compound; theory; remark; refractive index at 633 nm
amorphous Si75N25 at 2.448 g/cm³; r2SCAN with HSE06's shift; "a learned potential made the glass; this method failed a lab check: refractive index"; 3.581